Ag1 Ga4 Zn7 (P3̄m1, no. 164) by r2SCAN => Ag 4d projected DOS at the Fermi level (states/eV per Ag atom) 0.042, Zn 3d projected DOS at the Fermi level (states/eV per Zn atom) 0.009, Ga 4s projected DOS at the Fermi level (states/eV per Ga atom) 0.092, Ga 4p projected DOS at the Fermi level (states/eV per Ga atom) 0.30
CeHf3O8 (P-1) by HSE06 => computed band-gap energy 3.93 eV
F6 K1 Pu1 (P3̄1c, no. 163) by r2SCAN+U => EFG tensor eigenvalue Vzz for K -2.19 ×10²¹ V/m², EFG asymmetry parameter η at the K site 0.00, K quadrupolar coupling constant CQ (absolute value) 3.20 MHz, highest nuclear quadrupole resonance frequency of potassium 1.60 MHz, EFG tensor eigenvalue Vzz for F 7.86 ×10²¹ V/m², EFG asymmetry parameter η at the F site 0.04
C13H15NO5 (P-1) by r2SCAN+rVV10 => minimum carbon–hydrogen bond distance d_min 1.08 Å, minimum carbon–nitrogen bond distance d_min 1.16 Å, minimum oxygen–nitrogen bond distance d_min 1.22 Å, minimum carbon–oxygen bond distance d_min 1.35 Å, shortest C–C bond length 1.38 Å
Na₄Be₂SnSi₆O₁₈·2H₂O (C2/c, no. 15) by r2SCAN => effective hole mass along a direction tilted 25° from the normal to the a–b plane 3.9 mₑ, m*h (3° off [101̄]) 6.9 mₑ, mh* (∥ b) 11 mₑ
Au1 Hf4 In1 (P4/mmm, no. 123) by r2SCAN => plasma frequency 3.08 eV, root-mean-square Fermi velocity 3.76 ×10⁵ m/s, ρ·λ 22.5 ×10⁻¹⁶ Ω m², lowest Drude plasma frequency 3.08 eV, maximum plasma frequency 3.09 eV, ρλ along the most favorable axis 22.2 ×10⁻¹⁶ Ω m²
Cu2 O7 Se2 (Pba2, no. 32) by r2SCAN+rVV10 => C11 93.7 GPa, C12 39.5 GPa, C13 6.9 GPa, C22 188 GPa, C23 40.0 GPa, C33 51.8 GPa
N3 Sc2 Sn3 Ti4 (C2/c, no. 15) by r2SCAN => minimum titanium–nitrogen bond distance d_min 2.11 Å, minimum scandium–nitrogen bond distance d_min 2.21 Å, minimum scandium–tin bond distance d_min 2.96 Å
As4 Mg3 Pd7 (C2/m, no. 12) by r2SCAN => interband ε2 at 3 eV 10, interband ε2 at 5 eV 7.7
Cu1 Ga1 Mn1 O4 (P4₁22, no. 91) by r2SCAN+U => Curie temperature 108 K, mean-field ordering temperature 189 K, Curie-Weiss temperature θCW 189 K, spin wave (SW) bandwidth WSW 57 meV, spin-wave exchange stiffness D 70 meV Å², A_exch 1.2 pJ/m [measured: Cu1 Ga1 Mn1 O4 (spinel, Fd-3m): Curie-Weiss temperature -63 K]
F8 O1 W2 (P1, no. 1) by r2SCAN+U+rVV10 => magnetization M 0.00 μB per atom
Te4 V2 Zn1 (I4₁/amd, no. 141) by r2SCAN+rVV10 => magnitude of ms(V) with SOC 2.11 Bohr magnetons, net μ_spin (SOC) 4.10 μB per formula unit